Computed values

Crystal & Space group & System & Method & Remark & Result & experiment \\
\hline
hexagonal ordered Ba$_{0.5}$Sr$_{0.5}$PtO$_{3}$ & P$\bar{6}$m2 & - & HSE06@PBE & - & calculated band gap 3.30 eV & - \\
scacchite (manganese(II) chloride) & R$\bar{3}$m & - & LDA (VWN) & not the ground state & largest spin moment on one atom 4.447 μB & - \\
monoclinic PtCo$_{3}$Ge$_{4}$ & Pm & - & PBEsol & - & calculated band gap 0.00 eV & - \\
triclinic ordered NbAs$_{0.5}$P$_{0.5}$ & P1 & - & PET-MAD-S 1.6 (machine-learned potential) & - & shear modulus (Hill average) 93.51 GPa; Young's modulus (Hill average) 235.3 GPa; highest zone-centre vibration of the computed cell 384.7 cm⁻¹; energy relative to the Cc order 2.654 meV/atom; Poisson's ratio (Hill average) 0.258; longitudinal speed of sound in a polycrystal 6.301 km/s & - \\
RuSi2 & Fm-3m & on the lattice of CoSi2 & PET-OMat-S (machine-learned potential) & - & bulk modulus 359 GPa & - \\
GaB2N2P & P3m1 & on the lattice of AlB2N2P & HSE06 & - & calculated band gap 1.42 eV & - \\
cubic barium titanate & Pm$\bar{3}$m & - & PET-MAD-S 1.6 (machine-learned potential) & - & longitudinal speed of sound in a polycrystal 7.278 km/s; transverse speed of sound in a polycrystal 4.339 km/s; elastic Debye temperature 612.3 K & BaTiO3 (P4mm): longitudinal speed of sound = 5.64 km/s, transverse speed of sound = 3.03 km/s (density 5.5 g/cm3) \\
trigonal Pb$_{3}$HfZr$_{2}$O$_{9}$ & P3m1 & - & HSE06@PBE & - & calculated band gap 4.11 eV & - \\
CsLiNb2S6 & R32 & - & PBEsol & - & formation energy -0.93 eV per atom & - \\
tetragonal Mg$_{2}$Co$_{3}$Ni$_{3}$C$_{2}$ & P4mm & - & r²SCAN & doubtful: it includes the strain energy of another functional's geometry & energy relative to the P-4m2 order -8.230 meV/atom & - \\
Ag3Bi2PS6 & P-3m1 & - & PET-OMat-S (machine-learned potential) & - & formation energy -0.09 eV per atom & - \\
rhombohedral Zr$_{3}$Te$_{2}$S & R32 & +1.6% biaxial strain in the (0001) plane, other dimensions held & BLYP & - & lowest optical phonon at the zone centre (negative if imaginary) 90.57 cm⁻¹ & - \\
rhombohedral bismuth ferrite & - & +1% uniaxial strain along [11-20] & PBE & not the ground state & mean transverse strain -0.344 % & - \\
cubic MnPtAlSn & F$\bar{4}$3m & - & r²SCAN & - & calculated band gap 0.00 eV & - \\
trigonal VSSe & P3m1 & -0.8% biaxial strain in the (0001) plane & PBE+D3(BJ) & doubtful & density of states within about 0.2 eV of the Fermi level 0.665 states/eV per atom; largest spin moment on one atom 0.393 μB & - \\
orthorhombic potassium arsenite & Pbcm & -2% biaxial strain in the (100) plane & PBEsol & - & longest distance from As to its first shell of neighbours 1.853 Å; strain normal to the (100) plane 0.909 % & - \\
monoclinic HfPt$_{7}$Si$_{8}$ & Pm & - & SCAN & doubtful: it includes the strain energy of another functional's geometry & formation energy -0.75 eV per atom & - \\
hexagonal Sr$_{3}$FeN$_{3}$ & P6$_{3}$/m & - & LDA & - & volume 17.7 Å³ per atom & - \\
trigonal ordered Hg$_{0.5}$Zn$_{0.5}$Te & P3m1 & - & PBE & - & lowest optical phonon at the zone centre (negative if imaginary) 24.24 cm⁻¹ & - \\
tetragonal tantalum phosphide & I4$_{1}$md & -4.5% uniaxial strain along [100], other dimensions held & PET-OMAD-S (machine-learned potential) & - & energy relative to the unstrained cell 36.14 meV/atom; uniaxial stress, positive in tension -17.54 GPa & - \\
K3CoNiO4 & Cmcm & - & PBE+U & - & lattice constant a 6.153 Å; lattice constant b 9.095 Å; lattice constant c 10.78 Å & - \\
rock-salt lanthanum monotelluride & - & - & PBE & - & density of states within about 0.2 eV of the Fermi level 0.790 states/eV per atom; mean Fermi velocity 5.554 10⁵ m/s; shear modulus (Hill average) 22.43 GPa; Young's modulus (Hill average) 59.18 GPa; elastic constant C11 138.1 GPa; elastic constant C12 12.61 GPa & - \\
orthorhombic ZrVN$_{2}$ & Pmm2 & - & HSE06 & - & calculated band gap 0.00 eV & - \\
trigonal GaCuS$_{2}$ & P3m1 & - & PBEsol & - & density 4.918 g/cm³; mean distance to the nearest neighbour 2.273 Å; lattice constant a 3.535 Å; lattice constant c 6.158 Å; mean distance from the Ga site to its 6 nearest neighbours 2.482 Å & GaCuS2 (chalcopyrite, I-42d): density = 4.35 g/cm³ \\